LDA run on bismuth iodide, freestanding sheet finished: electron affinity = 4.09 eV